r2SCAN+rVV10 run on Pca2_1 HfO2 (111) slab in vacuum (5 cation layers), polar axis along c, 5 H2O adsorbed on each surface per 45 Å² cell (remark: not checked against measurements; includes the effect of the field from its faces' net charge) finished: slab energy in excess of the bulk crystal and free H2O at 0 K, divided by the total area of both surfaces = -0.401 J/m², energy with respect to the bulk monoclinic (P21/c) phase and isolated H2O at 0 K = -67.6 meV per cation
PBEsol on r2SCAN+rVV10 geometries run on Pca2_1 ZrO2 (011) slab in vacuum (8 cation layers), polar axis along c, 1 NH3 adsorbed on each surface per 38 Å² cell (remark: not checked against measurements; includes the effect of the field from its faces' net charge; it may have no barrier to the lower form; only metastable) finished: slab energy in excess of the bulk crystal and free NH3 at 0 K, divided by the total area of both surfaces = 1.107 J/m², energy with respect to the bulk monoclinic (P21/c) phase and isolated NH3 at 0 K = 379.2 meV per cation